DFT results

| crystal | space group | functional | electron density of states mass [m_e] | effective density of conduction states at 300 K [per cm³] | distance to the next conduction band of its spin [eV] | distance to the conduction bottom of the other spin [eV] | hole mass [m_e] | hole density of states mass [m_e] |
|---|---|---|---|---|---|---|---|---|
| RbCuPuCl5 | #15 | r2SCAN+rVV10 | 6.7 | 4.3e+20 | 0.00 | 1.69 | 13 | 8.1 |